Computed values

| Formula | Case | Functional | Remark | Binding energy ΔE_b at E_F − E_V(Ge) = 0 (reference: F interstitial 7.1 Å into the Ge, positive for a bound state) [eV] | Binding energy relative to interstitial F at a depth of 7.1 Å in the Ge (positive if bound) with the Fermi level at Ge midgap [eV] | E_bind w.r.t. interstitial F lying 7.1 Å into the Ge (ε_F = E_CBM of Ge, positive if exothermic) [eV] |
|---|---|---|---|---|---|---|
| Ge dangling-bond site (backing atoms Ge, Ge, O) with incorporated fluorine in the vicinity of the interface of Al₂O₃ with (001)-oriented Ge | depth 0.8 Å in the Ge, upper (001) face against Al₂O₃, interface 1 | DFT-HSE06 | one site in one model; the site was built around H, so may be tight; a lower structure may be missing; the passivant also bonds to other atoms; not checked against measurements | 2.59 | 2.13 | 1.46 |